Simulation summary

Task: estimate the r2SCANh result for RbLaPbF6 (P3, no. 143).
Answer: volume 16 Å³ per atom

Task: estimate the HSE03+SOC result for PtCdAgZn (P4mm, no. 99) (on the lattice of PtAuAgZn).
Answer: density of states within about 0.2 eV of the Fermi level 0.254 states/eV per atom

Task: estimate the r2SCANh+SOC result for Sn2PbSSeTe (I4mm, no. 107).
Answer: calculated smallest direct gap 0.334 eV

Q: What does PBEsol give for Li4BaAs2 (R-3m)?
A: The electron effective mass is 0.39 electron masses.

Q: What does PBEsol give for TiZrWN3 (P-6) (on the lattice of TiNbWN3)?
A: The density of states within about 0.2 eV of the Fermi level is 0.488 states/eV per atom, the Drude plasma energy (mean over directions) is 3.540 eV, the Drude plasma energy (in the basal plane) is 3.694 eV, the Drude plasma energy (along c) is 3.209 eV, the resistivity times mean free path, ρλ (mean over directions) is 13.90 10⁻¹⁶ Ω m² and the resistivity times mean free path, ρλ (in the basal plane) is 13.09 10⁻¹⁶ Ω m².

Task: estimate the PBEsol result for In3YSb2S6 (Cm, no. 8).
Answer: hole mass (harmonic mean over directions) 0.315 m_e, shear modulus (Hill average) 16.72 GPa, Young's modulus (Hill average) 42.92 GPa, Poisson's ratio (Hill average) 0.284 and longitudinal speed of sound in a polycrystal 3.381 km/s

Task: estimate the HSE06 result for LaAlSe2 (P21/m, no. 11).
Answer: calculated smallest direct gap 1.690 eV

Task: estimate the HSEsol result for Rb3Na2I5 (Immm, no. 71).
Answer: calculated smallest direct gap 4.219 eV

Task: estimate the HSE06 result for Y2TiNbGe2 (P-4m2, no. 115).
Answer: magnetic moment 0.1 μB per atom

Q: What does optB88-vdW give for Zr3Pt3GeSi2 (Imm2, no. 44) (remark: doubtful: it includes the strain energy of another functional's geometry)?
A: The formation energy is -1.0 eV per atom.

Q: What does SOGGA give for copper(I) chromite (Cmcm, no. 63)?
A: The calculated band gap is 1.0 eV.
In experiments on CuCrO2 (R-3m), the band gap is 3.2 eV.

Task: estimate the PET-MAD-S 1.6 (machine-learned potential) result for Sc4As3S (Cmmm, no. 65) (-1% biaxial strain in the (001) plane) (remark: without LO-TO splitting).
Answer: highest zone-center phonon 266 cm⁻¹